Q: What does PBEsol+D3(BJ) give for Ga4PBiSb2 [I-4] (remark: doubtful: it includes the strain energy of another functional's geometry)?
A: The enthalpy of formation is -0.1 eV per atom.